| crystal | space group | theory | result |
|---|---|---|---|
| SrPd3Sn2 | P6/mmm | DFT (r2SCAN) | N_4d(EF) of Sr in states/(eV·Sr atom) 0.58; N_4d(EF) of Pd in states/(eV·Pd atom) 0.21; N_5s(EF) of Sn in states/(eV·Sn atom) 0.064; N_5p(EF) of Sn in states/(eV·Sn atom) 0.41 |
| LiTlUSe3 | Cmcm | hybrid DFT (HSE06) | calculated direct band gap 2.17 eV |
| Ba2PtSe | P4/mmm | r2SCAN+rVV10 | linear pressure coefficient of Eg -66.7 meV/GPa; calculated band-gap deformation potential dE_g/d ln V 2.74 eV; calculated volume deformation potential of the minimum direct band gap 2.74 eV; bulk modulus −V(∂P/∂V) 41.1 GPa |
| La3Ir2Si2 | Cmcm | DFT (r2SCAN) | interband ε2 averaged over 800–2500 nm 38 |
| AlSiP | R3m | DFT (r2SCAN) | aluminum 3p occupation number per atom 1.8; silicon 3p occupation number per atom 2.8; centre of gravity of the occupied Si 3p states with respect to the top of the valence band -3.24 eV; phosphorus 3p occupation number per atom 3.9; centre of gravity of the occupied P 3p states with respect to the top of the valence band -3.25 eV |
| Ti2Rh | Cmcm | DFT (r2SCAN) | real part of the dielectric function at 633 nm -5.9; ε″(633 nm) 25 |
| SmTaO4 | C2/c | DFT (r2SCAN) | electric field gradient (EFG) Vzz at tantalum nuclei -26.0 ×10²¹ V/m²; quadrupole asymmetry parameter for tantalum 0.15; Ta NQCC (absolute value) 1993 MHz; highest ν_NQR(Ta) 426 MHz |
| Y2Zn2Sn | Cmmm | DFT (r2SCAN) | spectral width of the indefinite-permittivity range 0.00 eV; interband ε2 averaged over 800–2500 nm 22 |
| CrCmOTe2 | C2/m | hybrid DFT (HSE06) | calculated bandgap energy 0.0 eV |
| CaYRh4Sn2 | P-6m2 | DFT (r2SCAN) | color coordinate L* 79; a* value 3; CIELAB b* 2; C*ab 3 |
| Cu6Zn | R-3 | DFT (r2SCAN) | V/N 12 Å³/atom |
| CrTiVS4 | Cm | DFT (r2SCAN) | ⟨V_Bader⟩(Cr) 9.6 Å3; ⟨V_Bader⟩(Ti) 9.4 Å3; ⟨V_Bader⟩(V) 10.4 Å3; ⟨V_Bader⟩(S) 22.5 Å3 |